First-principles data

1. gaseous Mo(SiH3)F5, name: pentafluoro(silyl)molybdenum: G0W0@ωB97X-D3(BJ)//ωB97X-D3(BJ) (remark: not checked against measurements) E_B of occupied level 7 (numbered from the HOMO, degenerate levels grouped) 15.8 eV, E_B of occupied level 8 (numbered from the HOMO, degenerate levels grouped) 16.2 eV, E_B of occupied level 9 (numbered from the HOMO, degenerate levels grouped) 17.3 eV, E_B of occupied level 10 (numbered from the HOMO, degenerate levels grouped) 18.0 eV, E_B of occupied level 11 (numbered from the HOMO, degenerate levels grouped) 19.3 eV, E_B of occupied level 12 (numbered from the HOMO, degenerate levels grouped) 36.3 eV